Computed values

non-crystalline InGaZnO4, In atom (bonded to 6 O; 2.70 Å from the defect) at interstitial H (charge -1; as a hydroxyl; nearest metals Zn at 2.6 Å, Zn at 2.7 Å, In at 2.7 Å, In at 2.9 Å and Zn at 3.4 Å) | r2SCAN meta-GGA (remark: such values missed their lab check, which had only other elements; a learned potential made the glass; it may ionize in a larger cell; metals trap two of the electrons, and in HSE06 such forms are almost never as stable as charge +1) | ¹¹⁵In C_Q: -264 MHz | electric field gradient asymmetry parameter: 0.54
SiO2(101) (α-cristobalite, single SiOH: 4.9 nm⁻²), S atom (in Cl3HMoS; bonded to H and Mo) of the adsorbed product of the step O-MoCl4* + H2S → O-MoCl3(SH)* + HCl (earlier: MoCl5 binds at O-H and loses Cl as HCl), 0.61 nm⁻² coverage | HSE06 ΔSCF on r²SCAN+rVV10 geometries (remark: not checked against measurements; the product may have lower forms) | S 2p3/2 binding energy shift relative to S bonded to 2 H in gas-phase H2S: -1.09 eV